Simulation summary

strained cells' levels (r2SCAN, without spin-orbit coupling) run on rhombohedral Pb4Te2SeS [R-3m], temperature: 300, bands: hse06, carriers: electrons, doping: 19 finished: electron deformation potential = 2.3 eV
HSE06 run on Cu2InAlSe4 [I-4] finished: calculated Eg (direct) = 1.47 eV